180° wall with an (010) wall plane in the polar o-phase (Pca2_1) of Hf<sub>0.5</sub>Zr<sub>0.5</sub>O<sub>2</sub>, with the tetragonal pattern kept and the polar layers shifted by half a cell, cations ordered in planes that alternate along c, at +1% biaxial strain across the polar axis | r²SCAN+rVV10 (remark: not checked against measurements) | computed band-gap energy (of a single domain, on the supercell's k-mesh) 4.50 eV | computed band-gap energy (with the walls, on the supercell's k-mesh) 4.46 eV | ΔE<sub>v</sub> (relative to single domain) 0.04 eV | conduction band edge relative to a single domain's 0.00 eV
polar Pca2₁ ZrO<sub>2</sub> containing Cd on 6.25% of cation sites together with compensating O-site vacancies on 3.12% of O sites, zero pressure, one Zr<sub>30</sub>Cd<sub>2</sub>O<sub>62</sub> SQS | HSE06 hybrid DFT (remark: not checked against measurements) | computed band-gap energy (counting any defect levels) 4.69 eV
Si-doped o-HfO<sub>2</sub> (Pca2₁) at 12.5% of the cation sites, with the dopants layered in successive adjacent cation planes perpendicular to a, Hf<sub>28</sub>Si<sub>4</sub>O<sub>64</sub> supercell, cell shape and volume relaxed to zero stress | HSE06 hybrid DFT (remark: not checked against measurements) | computed band-gap energy (counting any defect levels) 5.72 eV
rutile TiO<sub>2</sub> supercell (8 formula units) containing 1 oxygen vacancy and 2 Al substituting for Ti, (110) film with in-plane lattice fixed to RuO<sub>2</sub>, most favorable arrangement found, space group Cm, No. 8 | DD-PBE0 on r²SCAN+rVV10 geometries (remark: not checked against measurements) | computed band-gap energy 3.78 eV
monoclinic (P21/c) HfO<sub>2</sub> with Al on 6.25% of cation sites and F on 3.12% of anion sites, zero pressure, one Hf<sub>30</sub>Al<sub>2</sub>O<sub>62</sub>F<sub>2</sub> SQS | HSE06 hybrid DFT (remark: not checked against measurements) | computed band-gap energy (counting any defect levels) 5.75 eV
polar Pca2₁ Hf<sub>0.5</sub>Zr<sub>0.5</sub>O<sub>2</sub> containing Sc on 6.25% of cation sites together with compensating O-site vacancies on 1.56% of O sites, (001) film, in-plane biaxial strain +3%, a single quasi-random Hf<sub>15</sub>Zr<sub>15</sub>Sc<sub>2</sub>O<sub>63</sub> configuration, best (lowest) unconstrained path found for reversing P in 32 f.u. | HSE06 on r²SCAN+rVV10 geometries | computed band-gap energy (at the transition state) 5.10 eV
non-centrosymmetric orthorhombic HfO<sub>2</sub> (Pca2_1) with a cation-site Al fraction of 12.5%, a compensating O-site vacancy fraction of 3.12% and dopant clustering on adjacent sites, tetragonal-phase-mediated homogeneous ferroelectric switching, Hf<sub>28</sub>Al<sub>4</sub>O<sub>62</sub> supercell, zero external stress | HSE06 on r²SCAN+rVV10 geometries (remark: the tetragonal structure is distorted) | computed band-gap energy (at the transition state) 5.70 eV
polar Pca2₁ Hf<sub>0.5</sub>Zr<sub>0.5</sub>O<sub>2</sub> containing Gd on 6.25% of cation sites together with compensating O-site vacancies on 1.56% of O sites, epitaxially strained to the (001) plane of the polar phase at +3% biaxial strain, in its own lowest-energy orientation, single Hf<sub>15</sub>Zr<sub>15</sub>Gd<sub>2</sub>O<sub>63</sub> SQS | r²SCAN+rVV10 (remark: not checked against measurements; 4f levels left out) | computed band-gap energy (counting any defect levels) 3.84 eV
Lu-doped layered hexagonal AlN (33.3% of cation sites, layers held flat), film constrained in plane to the (0001) net of the wurtzite phase, equibiaxial strain +3%, alloy modeled by one Al<sub>32</sub>Lu<sub>16</sub>N<sub>48</sub> SQS | HSE06 on r²SCAN+rVV10 geometries (remark: this method missed its lab check) | computed band-gap energy (counting any defect levels) 2.56 eV
a 5-layer stack of H-MoTe2 in AbA BcB CaC AbA BcB stacking, sites lettered from the bottom, anions in capitals | DFT-LDA (remark: not checked against measurements) | computed band-gap energy 0.68 eV
(31-40)-oriented 180° domain wall in ZnO with the wurtzite structure, IDB* with kinks 3.5 u.c. apart, migration step = shift of the existing kinks, +5% biaxial strain ⊥ c | r²SCAN+rVV10 (remark: not checked against measurements; small changes of the gap are unreliable) | computed band-gap energy (of a single domain, on the supercell's k-mesh) 1.25 eV | computed band-gap energy (with the walls, on the supercell's k-mesh) 1.25 eV | ΔE<sub>v</sub> (relative to single domain) 0.01 eV | conduction band edge relative to a single domain's 0.01 eV
tetragonal (P42/nmc) HfO2 with Y on 6.25% of the cation sites, compensating vacancies on 1.56% of the O sites and uncompensated vacancies on 3.12% of the O sites, stress-free, one quasi-random Hf30Y2O61 cell | HSE06 on r²SCAN+rVV10 geometries (remark: not checked against measurements) | computed band-gap energy (counting any defect levels) 1.99 eV
wurtzite GaN with Be on 16.7% of the cation sites and Si on 16.7% of the cation sites, stress-free, one quasi-random Ga32Be8Si8N48 cell | r²SCAN+rVV10 (remark: the same calculation in HSE06 missed its lab check) | computed band-gap energy (counting any defect levels) 2.69 eV
Lu-doped wurtzite AlN with Lu on 25% of cation sites, zero pressure, one Al<sub>36</sub>Lu<sub>12</sub>N<sub>48</sub> SQS | HSE06 on r²SCAN+rVV10 geometries (remark: this method missed its lab check) | computed band-gap energy (counting any defect levels) 4.50 eV
Y-doped wurtzite GaN with Y on 8.33% of cation sites, zero pressure, one Ga<sub>44</sub>Y<sub>4</sub>N<sub>48</sub> SQS | HSE06 on r²SCAN+rVV10 geometries (remark: this method missed its lab check) | computed band-gap energy (counting any defect levels) 3.21 eV
1L-MoS<sub>2</sub> on polar 1L-Ga<sub>2</sub>S<sub>3</sub> (α-In<sub>2</sub>Se<sub>3</sub> type), √3×√3 polar layer rotated 30° and strained to the 2×2 MoS<sub>2</sub> lattice, with its polarization and tetrahedrally coordinated side toward the overlayer | rev-vdW-DF2 with spin-orbit coupling (remark: not checked against measurements) | computed band-gap energy 1.32 eV
m-phase ZrO<sub>2</sub> (P21/c) with a silicon content of 18.8% of all cations, zero pressure, one Zr<sub>26</sub>Si<sub>6</sub>O<sub>64</sub> SQS | HSE06 on r²SCAN+rVV10 geometries (remark: not checked against measurements; the monoclinic phase is strongly distorted; a more distorted form of the stress-free monoclinic phase is lower) | computed band-gap energy (counting any defect levels) 4.92 eV
polar orthorhombic (Pca21) Hf<sub>0.25</sub>Zr<sub>0.75</sub>O<sub>2</sub> with Ge on 6.25% of the cation sites, σ = 0, one Zr<sub>23</sub>Hf<sub>7</sub>Ge<sub>2</sub>O<sub>64</sub> SQS supercell, coherent polarization reversal with polar/spacer layer exchange | HSE06 on r²SCAN+rVV10 geometries (remark: the band's highest image may be no saddle; another path to the same state is lower) | computed band-gap energy (at the transition state) 5.77 eV
TiO<sub>2</sub> (anatase, 8 f.u.) with Pb on 1 of the Ti sites and F on 2 of the O sites, most stable of the configurations tested, unstressed P-42m structure | DD-PBE0 on r²SCAN+rVV10 geometries (remark: not checked against measurements) | computed band-gap energy 3.41 eV
TiO<sub>2</sub> (anatase, 8 f.u.) with Sc on 1 of the Ti sites and F on 1 of the O sites, lowest arrangement found, stress-free, space group Cmm2 | HSE06 on r²SCAN+rVV10 geometries (remark: not checked against measurements) | computed band-gap energy 3.70 eV
layered hexagonal (held flat) Zn0.67Mg0.33O with Sn on 2.08% of the cation sites and compensating vacancies on 2.08% of the cation sites, stress-free, one quasi-random Zn30Mg16SnO48 cell | HSE06 on r²SCAN+rVV10 geometries (remark: this method missed its lab check) | computed band-gap energy (counting any defect levels) 3.16 eV
polar orthorhombic (Pca21) HfO2 with La on 6.25% of the cation sites and compensating vacancies on 1.56% of the O sites, (111) film at -1% biaxial strain, one quasi-random Hf30La2O63 cell | HSE06 on r²SCAN+rVV10 geometries (remark: not checked against measurements) | computed band-gap energy (counting any defect levels) 5.05 eV
single-layer NbOI<sub>2</sub> sheet with the NbOI<sub>2</sub>-type lattice, at -2% strain along the metal-oxygen chain axis with the other axis held, relaxed from a polar start | HSE06 on r²SCAN+rVV10 geometries (remark: not checked against measurements; it has no polar well) | computed band-gap energy 1.48 eV
beta-Si<sub>3</sub>N<sub>4</sub> | r²SCAN+rVV10//rev-vdW-DF2 (remark: has imaginary modes; on a k-mesh that can miss the band edges) | computed band-gap energy 4.90 eV [expt.: Si3N4 (amorphous): band gap 5.0 eV (approximate value)]